{"formula": "Na3Tl5I8", "sg": "R-3m", "xc": "r²SCAN+rVV10", "occupation n_6s per Tl atom": 2.0, "barycentre of the filled part of the Tl 6s band referenced to the valence band edge E_v [eV]": -4.62, "occupation n_6p per Tl atom": 1.0, "occupation n_5p per I atom": 5.4, "barycentre of the filled part of the I 5p band referenced to the valence band edge E_v [eV]": -2.18}
{"formula": "ZnVSF5", "sg": "P-1", "xc": "r²SCAN+U", "elastic modulus c11 [GPa]": 52.4, "elastic modulus c12 [GPa]": 16.5, "elastic modulus c13 [GPa]": 2.9, "elastic modulus c22 [GPa]": 61.9, "elastic modulus c23 [GPa]": 8.9, "elastic modulus c33 [GPa]": 22.8}
{"formula": "TaIrAl", "sg": "P-62m", "xc": "r2SCAN meta-GGA", "closest Ir–Al contact distance [Å]": 2.59, "closest Ta–Ir contact distance [Å]": 2.76}
{"formula": "PbPdCl4", "sg": "I-4m2", "xc": "r²SCAN+rVV10", "volume [Å³/atom]": 27.5}